First-principles data

We ran LAK on O vacancy (V_O) in an MIM stack of amorphous SiO2 with TaN(001) electrodes, 4.0 more O atoms/nm² (in the a-SiO2 dielectric, 5.9 Å from the terminating plane of the electrode at interface 1, first shell of 2 Si, density per area 8.0×10¹³ cm⁻²) (remark: one site in one model; in the electrode's N vacancy, the O ends in a void beside the site; not checked against measurements) and found that its E_scav(O), this site → interstitial in the electrode interior (negative = exothermic) is 3.51 eV and its reaction energy for O scavenging from this site by an existing N vacancy in the electrode (negative = exothermic) is 3.83 eV.